Simulation summary

With hybrid DFT (HSE06), we obtain for a free-standing 2D crystal of CdCl₄Mn (in-plane uniaxial ε = -2%, ⊥ shortest lattice translation) an electron affinity (EA) of 3.08 eV.
Calculations on CoCuGe₂ [Pmn2₁] (+0.5% biaxial strain parallel to (100)) with DFT (PBEsol) yield a unit cell dimension a of 3.454 angstrom, a b-axis lattice constant of 5.363 angstrom, a lattice parameter c of 5.837 angstrom, a density of 8.224 g/cm³, an average nearest-neighbor distance ⟨dNN⟩ of 2.346 angstrom and a shortest center-to-vertex distance in the Ge coordination polyhedron of 2.328 angstrom.
Calculations on As₂GaIn₂P [P3m1] with PET-OMAD-S (machine-learned potential) yield a VRH shear modulus G of 29.19 GPa, an E_VRH of 75.27 GPa, an elastic stiffness coefficient c11 of 104.5 GPa, an elastic stiffness coefficient c12 of 39.81 GPa, an elastic stiffness coefficient c13 of 33.58 GPa and an elastic stiffness coefficient c33 of 112.9 GPa.
Calculations on EuPdRhGe2 [P4/nmm] with PBE+U yield a net spin moment of 1.41 μB per atom.
With DFT (r2SCAN), we obtain for S₅Se₃Zn₈ [P3m1] (ε_[1-100] = -1%, uniaxial) a hole eff. mass (directional harmonic avg.) of 0.467 m0, a total energy per atom referenced to zero strain of 0.658 meV/atom and a uniaxial stress σ (positive in tension) of -0.939 GPa.
In the lab, SiO2 (amorphous) shows a static permittivity of 3.78 (298 K). With DFT (LDA), we obtain for SiO2 [C2221] a static relative permittivity of 4.0.
Calculations on PtAgCuAl [Pmmm] with DFT (PBEsol) yield a DOS within ~0.2 eV of EF of 0.376 states/eV per atom and a mean magnitude of the group velocity on the Fermi surface of 7.019 10⁵ m/s.
In experiments on unstrained CoFe3 (phase not stated), the saturation moment per atom is 2.5 μB (approximate peak value of Fe-Co alloys near this composition). Calculations on CoFe₃ [Cmmm] (ε_[100] = +1.6%, uniaxial) with WC yield a net spin moment of 2.18 μB per atom.